PBEsol+D3(BJ) run on LiAgCuPS4 in Aem2 (remark: doubtful: it includes the strain energy of another functional's geometry) finished: enthalpy of mixing ΔH_mix from the Aem2 end members Ag₂CuPS₄ and Li₂CuPS₄ = -1.151 meV/atom